{"formula": "AlI3 on the (101) face of Al/Cu-terminated θ-CuAl2", "xc": "r²SCAN+rVV10//rev-vdW-DF2", "remark": "the same calculation in rev-vdW-DF2 missed its lab check on binding energies", "harmonic free energy of adsorption at 10 Pa (200 °C) [eV]": -0.83, "harmonic free energy of adsorption at 10 Pa (300 °C) [eV]": -0.57, "harmonic free energy of adsorption at 10 Pa (400 °C) [eV]": -0.32}